DFT results

## Hf3CSb (Cmcm), (100) surface, 7.0 Å film
PBEsol results
vacuum work function: 3.45 eV